| Crystal | Symmetry | System | Theory | Result |
|---|---|---|---|---|
| BiMnO3 | C2/c | neutral O vacancy, site 8f at 0.1 0.17 0.08, O-rich | r²SCAN+U | energy of formation 2.60 eV |
| InCuP2Se6 | P-31c, #163 | - | DFT-HSE06 | theoretical monolayer energy gap 1.63 eV |